⅔ CN + ⅓ As on the Si face of 3C-SiC(111) at −2% strain by VASP (PBE) (remark: counted from the hydrogen-terminated face) → added surface stress -2.02 N/m
C-face 3C-SiC(111) terminated with 2/3 ML CN and 1/3 ML As under −0.5% strain by our DFT code (LDA) (remark: counted from the hydrogen-terminated face) → added surface stress -6.38 N/m
fluorine on the Si(111) surface strained by +0.45% by VASP (PBE) (remark: counted from the hydrogen-terminated face) → added surface stress -0.384 N/m
⅓ H + ⅓ NC + ⅓ SiH3 on the C face of 3C-SiC(111) at +2.6% strain by DFT (PBEsol) (remark: counted from the hydrogen-terminated face) → added surface stress -0.623 N/m
⅔ H + ⅓ OH on diamond (111) at −1% strain by DFT (PBEsol) (remark: counted from the hydrogen-terminated face) → added surface stress -0.318 N/m
CH3/H-functionalized Ge(111) (CH3:H = 2:1, ε = +0.5%) by VASP (PBE) (remark: counted from the hydrogen-terminated face) → added surface stress -0.0915 N/m
⅓ Cl + ⅓ F + ⅓ H on diamond (111) by our DFT code (LDA) (remark: counted from the hydrogen-terminated face) → added surface stress -3.25 N/m
3C-SiC(111) C face strained by −3% and fully capped with CN and CH3 groups in a 2:1 ratio by our DFT code (LDA) (remark: counted from the hydrogen-terminated face) → added surface stress -3.33 N/m